Calculated properties

We ran SevenNet-0 (machine-learned potential) on RuCo3Si8 [R-3m] (+2.4% biaxial strain in the (0001) plane, other dimensions held) and found that its E$_{strain}$ is 14.29 meV atom⁻¹ and its direction-averaged in-plane stress σ$_{ip}$ (positive for tension) is 6.716 GPa.
We ran DFT (PBEsol) on CoNiRu [Cm, no. 8] (+1.2% biaxial strain parallel to (100)) and found that its atomic volume is 11.6 Å³/atom.
We ran DFT (PBE) on GeNbSiZr [R3m, no. 160] and found that its atomic volume is 18.7 Å³/atom.
We ran r2SCAN meta-GGA on CoIrRuW [Pmmm, no. 47] and found that its electronic density of states near the Fermi level (within about 0.2 eV) is 0.443 states/eV per atom and its mean carrier speed at the Fermi energy is 5.166 10⁵ m/s.